Computed values

r2SCAN predicts that As<sub>4</sub>Cu<sub>4</sub>O<sub>2</sub>Y<sub>3</sub> (space group I4/mmm) has a R(450 nm) of 42 %, a R(550 nm) of 46 %, a R(633 nm) of 41 % and a R(650 nm) of 39 %.

r2SCAN+rVV10 predicts that BaLa<sub>4</sub>Te<sub>5</sub> (space group C2/m) has a R(450 nm) of 16 %, a R(550 nm) of 12 %, a R(633 nm) of 22 % and a R(650 nm) of 24 %.

r2SCAN gives La3Co2Ga3 (space group C2/m) a R(450 nm) of 56 %, a R(550 nm) of 52 %, a R(633 nm) of 54 % and a R(650 nm) of 55 %.

r2SCAN gives GeNi<sub>3</sub> (space group Pmmn) a R(450 nm) of 49 %, a R(550 nm) of 57 %, a R(633 nm) of 60 % and a R(650 nm) of 60 %.